Computed values

## chalcopyrite CdSiAs2 [I-42d], (110) surface, 8.5 Å film
DFT (LDA) results
ionization potential: 5.19 eV

## monoclinic Ge₂ScSbTe₅(010) slab [Cm, #8], slab thickness = 11.9 Å
DFT (PBE) results
ionization potential: 4.67 eV

## CdHgTe2, (11-20) film, about 7 Å thick ({110} on the underlying cubic axes)
DFT (PBE) results
ionization potential: 5.10 eV

## monoclinic SnGe₂Te₃(010) slab [Cm, #8], slab thickness = 6.5 Å
DFT (LDA) results
ionization potential: 5.07 eV

## AlN(101̄0) slab, slab thickness = 16.1 Å
DFT (LDA) results
ionization potential: 5.89 eV
measured: AlN (P63mc): ionisation energy = 9.5 eV (air-exposed epitaxial film, unchanged after sputter and anneal, synchrotron ARUPS)

## rhombohedral ZrHf₂Se₆ [R3̄, #148], two-dimensional structure, 1L
HSE06@PBE results
ionization potential: 5.92 eV

## monoclinic ordered Sb₂Se₁.₅Te₁.₅ [Cm, #8], two-dimensional structure, layer count 2
DFT (LDA) results
remark: doubtful
ionization potential: 5.36 eV

## GaAlSb2 [P3m1], (11-20) surface, 6.5 Å film
DFT (PBEsol) results
ionization potential: 5.00 eV

## diamond (C), (111) facet, 22.7 Å film with H-terminated surfaces
PBE0@PBE results
ionization potential: 4.28 eV

## In₈Se₄TeS₃, two-dimensional structure
DFT (PBE) results
ionization potential: 5.95 eV

## orthorhombic AlGaInAs₃(010) slab [Imm2, #44], slab thickness = 8.2 Å
PBE+D3(BJ) results
ionization potential: 5.00 eV

## GeSe, sheet
DFT (PBE) results
ionization potential: 4.52 eV